First-principles data

* Cu2SnSb (space group R-3m): BEEF-vdW lowest q = 0 optical phonon frequency ν_opt (minus sign if imaginary) 81.03 cm^-1
* TaPd6In (space group No. 123): r²SCAN bulk resistivity at room temperature 14.8 μΩ·cm
* ZnSiAs2 (zinc silicon diarsenide) (space group No. 160), (11-20) biaxial strain, ε = -1%: PBEsol atomic volume 21.3 Å³/atom
* RuSn2 (space group No. 140): PBEsol+DMFT largest lasting magnetic moment of any d shell in the paramagnetic regime 0.123 μB, max. d-shell μ_inst 1.456 μB, quasiparticle mass renormalisation 1.137
* Nb2Ag (space group No. 129): HSE06 compression modulus 159 GPa
* Ge2N2O (space group No. 36), +3% strain along the [010] axis, no transverse cell relaxation: r²SCAN ΔE vs. the undeformed cell 6.370 meV atom⁻¹, σ (uniaxial, tension positive) 5.026 GPa
* Cs4ZnP2 (space group No. 166), (0001) biaxial strain, ε = +1.6%: HISS+SOC calculated minimum direct band gap 1.883 eV
* BaAl2Zn2 (space group No. 139): r²SCAN calculated bandgap 0.00 eV